Simulation summary

Calculations on a P_Se center in ordered Mg₀.₂₅Cd₀.₇₅S₀.₅Se₀.₅ (space group Amm2, #38) (1 in 8) with DFT-r2SCAN yield a length of lattice vector a of 4.154 angstrom, a b lattice parameter of 8.397 angstrom, a lattice parameter c of 12.02 angstrom, a mean dopant–neighbour distance over the 4 closest atoms of 2.518 angstrom and a change in average atomic volume of -0.650 %.
Calculations on Pb2SnSe2Te (space group P3m1) with DFT-r2SCAN yield a length of lattice vector a of 4.412 angstrom and a lattice parameter c of 10.86 angstrom.
With DFT-r2SCAN, we obtain for Nb23ReAl8 (space group I-4m2) a length of lattice vector a of 10.29 angstrom and a lattice parameter c of 10.42 angstrom.
Calculations on an In_Zn center (site 3 of 3) in ordered Mg₀.₃₇₅Cd₀.₂₅Zn₀.₃₇₅O (space group Pm, #6) (1 in 6) with DFT-r2SCAN yield a length of lattice vector a of 5.774 angstrom, a b lattice parameter of 3.343 angstrom, a lattice parameter c of 10.85 angstrom, a mean dopant–neighbour distance over the 4 closest atoms of 2.078 angstrom and a change in average atomic volume of 1.943 %.
Calculations on a Ni_Co center in CoPt₄ (space group I4/mmm, #139) (1 in 5) with DFT-r2SCAN yield a length of lattice vector a of 2.729 angstrom, a lattice parameter c of 19.50 angstrom, a mean dopant–neighbour distance over the 12 closest atoms of 2.669 angstrom and a change in average atomic volume of -0.102 %.
With DFT-r2SCAN, we obtain for RuCo₂CuAl₄ (space group R3̄m, #166) a length of lattice vector a of 4.105 angstrom and a lattice parameter c of 20.10 angstrom.
Calculations on a Mn_Co center in CoSn₂ (space group I4/mcm, #140) (1 in 8) with DFT-r2SCAN (remark: doubtful) yield a length of lattice vector a of 6.381 angstrom, a lattice parameter c of 5.452 angstrom, a mean dopant–neighbour distance over the 10 closest atoms of 2.775 angstrom and a change in average atomic volume of 2.696 %.
With r2SCAN+rVV10, we obtain for a Cr_Sn center in 2H-SnS₂ (1 in 9) a length of lattice vector a of 3.657 angstrom, a lattice parameter c of 5.761 angstrom, a mean dopant–neighbour distance over the 6 closest atoms of 2.436 angstrom and a change in average atomic volume of -3.639 %.